Simulation summary

An O atom (neighbours Ga at 1.78 Å (which has 4 O), Ga at 1.79 Å (4 O); 3.39 Å from the defect) at interstitial H (charge -1; as H on metal; nearest metals Zn at 1.6 Å, Zn at 1.8 Å, In at 2.7 Å, Zn at 3.2 Å and Zn at 3.6 Å) in amorphous InGaZnO4 (cooled at 270 K/ps) was studied in r2SCAN (remark: such values missed their lab check; a learned potential made the glass; the structure isn't a minimum in HSE06; usually not the lowest form at this charge), where its C_Q (e²qQ/h) of ¹⁷O equals -5.68 MHz and its electric field gradient asymmetry parameter equals 0.48.
Within rev-vdW-DF2 with HSE06 band edges, Ti at an interstitial site (Ti_i) in β-gallia (C2/m, monoclinic) (atoms exchanged with reservoirs of the pure elements) (remark: a lower state may be missing; an unsure finite-size correction; not checked against measurements) is found to have a ΔH_f (E_F = E_VBM + E_g/2) of -3.21 eV and a ground-state defect charge for E_F − E_V = E_g/2 of 4 e.
An O atom (of a hydroxyl; neighbours Zn at 2.03 Å (which has 5 O), In at 2.18 Å (6 O), In at 2.36 Å (6 O); H at 1.000 Å; 1.0 Å from the defect) at interstitial H (charge -1; as a hydroxyl; nearest metals Zn at 2.5 Å, In at 2.6 Å, In at 2.8 Å, In at 2.9 Å and In at 2.9 Å) in amorphous In-Zn oxide (In:Zn = 5:1) was studied in LAK ΔSCF on r²SCAN geometries (remark: a learned potential made the glass; it may ionize in a larger cell; metals trap two of the electrons, and in HSE06 such forms are almost never as stable as charge +1; includes a lasting rearrangement of the glass; without the cell's charged background, about 0.2 eV higher per unit of positive charge), where its ΔBE(O 1s) relative to the O mean in the defect-free film equals 1.03 eV.
Within r²SCAN+rVV10, tetragonal (P42/nmc) HfO2 with Al on 6.25% of the cation sites, compensating vacancies on 1.56% of the O sites and uncompensated vacancies on 3.12% of the O sites (stress-free, one quasi-random Hf30Al2O61 cell) (remark: the tetragonal cell is distorted, and is tetragonal only on average) is found to have a mass density of 10.151 g cm⁻³ and an effective polar optical phonon frequency of 272 cm-1.